DFT results

Mg5HgS4Se2 (space group P3m1), under biaxial strain of -4.5% in the (11-20) plane, other dimensions fixed; MACE-MPA-0 (machine-learned potential); energy difference ΔE with respect to the unstrained lattice 37.19 meV per atom; average in-plane stress (σxx + σyy)/2 (tensile > 0) -5.632 GPa
rhodium antimonide (RhSb2) (space group P2_1/c), under uniaxial strain of -2.4% in the [100] direction; r2SCAN; energy difference ΔE with respect to the unstrained lattice 6.697 meV per atom; uniaxial stress (tension positive) -3.905 GPa